Computed values

Ni2 S1 Se3, neutral Ni-on-Se antisite (Ni(Se)) (site 3 of 3) in a sheet, 36-atom cell
functional: DFT (r2SCAN)
separation of the outermost nuclei along the surface normal: 2.990 Å
average nearest-neighbor outward relaxation at the defect site: 0.351 Å
maximum displacement of a host atom from its unrelaxed position: 0.353 Å

S8 Ta2 V1 W1 in P6̄m2
functional: HSE06+D3(BJ)
spin polarization ratio near the Fermi energy: -32.09 %
largest local spin magnetic moment μ_spin: 1.137 μ_B

Al3 Si2 Y2 in C2/m
functional: HISS
electronic density of states near the Fermi level (within about 0.4 eV): 0.227 states/eV per atom

Cu4 La5 Zn1 (110) surface in P4/mmm, 5.1 Å film
functional: r²SCAN+D4
remark: doubtful: it includes the strain energy of another functional's geometry
surface formation energy: 0.91 J m-2

Al5 Au1 Ir1 La1 (010) surface in Imm2, 11.0 Å film
functional: DFT (r2SCAN)
vacuum work function: 3.96 eV

kononovite (NaMgSO₄F), neutral Mg-on-S antisite (Mg(S)), 32-atom cell
functional: DFT (PBEsol)
calculated largest energy gap near the Fermi level: 2.983 eV
calculated energy gap between occupied and unoccupied states: 0.657 eV

Hf1 Mg1 Pd1 Pt1 in F4̄3m, neutral Pt-on-Mg antisite (Pt(Mg)), 32-atom cell
functional: mBEEF
electronic density of states near the Fermi level (within about 0.4 eV): 0.515 states/eV per atom

Mg2 Si1 in Pnma
functional: hybrid DFT (HSE06)
electronic density of states near the Fermi level (within about 0.4 eV): 0.132 states/eV per atom

Ta2 Ti1 W8 (001) surface in C2/m, 13.7 Å film
functional: DFT (r2SCAN)
surface formation energy: 3.77 J m-2

Au5 Cs4 K1 in P4/mmm
functional: DFT (r2SCAN)
a: 4.235 Å
cell length c: 20.75 Å
mass density: 6.939 g/cc
mean nearest-neighbour (NN) spacing: 3.538 Å
separation of the closest pair of atoms: 3.081 Å

TaRu2In in P4/mmm, Tl substituting for In, 1 in 8
functional: r²SCAN+D3(BJ)-ATM
remark: doubtful: it includes the strain energy of another functional's geometry
substitutional energy: 1.34 eV

F6 Pd1 Sr1 (112̄0) surface in R3̄m, 14.5 Å film
functional: hybrid DFT (HSE06)
surface formation energy: 0.16 J m-2

Ge5 Si7 in Pm, C-on-Ge substitution (C(Ge)) (site 1 of 5), 1 in 10
functional: hybrid DFT (HSE06)
remark: doubtful: it includes the strain energy of another functional's geometry
substitutional energy: 1.51 eV

RhIn2 in P-62m, (10-10) surface, 19.2 Å film
functional: DFT (r2SCAN)
surface formation energy: 1.02 J m-2

In2 Mg3 Zn1 (110) surface in P4/mmm, 8.9 Å film
functional: WC
electronic density of states near the Fermi level (within about 0.2 eV): 0.428 states/eV per atom

tetragonal SiS2 in I-42d, Cu substituting for Si, 1 in 8
functional: SCAN
total spin magnetic moment of the cell: 1 μ_B
largest local spin magnetic moment μ_spin: 0.159 μ_B

O6 Ta2 V1 in P4₂/mnm, Si-on-O substitution (Si(O)) (site 1 of 2), 1 in 24
functional: Hartree-Fock
remark: not the ground state
total spin magnetic moment of the cell: 10 μ_B
largest local spin magnetic moment μ_spin: 2.523 μ_B

Ba1 C2 F2 O6 Pb2 in R3̄m, 2D form, 3 layers
functional: r²SCAN+rVV10
mean nearest-neighbour (NN) spacing: 1.685 Å
separation of the outermost nuclei along the surface normal: 21.03 Å
average interlayer distance d: 7.763 Å

Au1 C2 Cr4 Ga1 (112̄0) surface in P6̄m2, 5.7 Å film
functional: DFT (PBEsol)
surface formation energy: 2.60 J m-2

Ag5 Au1 In2 in Pbam, neutral In monovacancy (V(In)), 32-atom cell
functional: DFT (PBEsol)
electronic density of states near the Fermi level (within about 0.4 eV): 0.290 states/eV per atom

CrGaB2O6 in R-3, Zn substituting for B, 1 in 8
functional: PBEsol+SOC
total spin magnetic moment of the cell: 11 μ_B
largest local spin magnetic moment μ_spin: 2.743 μ_B
maximum absolute site-resolved orbital moment m_orb: 0.036 μ_B

Co2 Pt3 (110) surface in I4/mmm, 3.8 Å film
functional: DFT (PBEsol)
vacuum work function: 5.44 eV

Mo1 Pd5 (010) surface in Cmmm, 17.4 Å film
functional: DFT (LDA)
remark: doubtful: it includes the strain energy of another functional's geometry
surface formation energy: 1.94 J m-2

Cs2 F5 Na1 Nb1 O1 in I4mm, neutral F monovacancy (V(F)) (next to 1 Na and 1 Nb), 30-atom cell
functional: DFT (r2SCAN)
average nearest-neighbor outward relaxation at the defect site: 0.268 Å
maximum displacement of a host atom from its unrelaxed position: 0.292 Å